Within r2SCAN+D3(BJ)-ATM, SrSnF6 [P312] (+3.6% shear strain between [11-20] and [1-100]) is found to have a low-frequency dielectric constant of 6.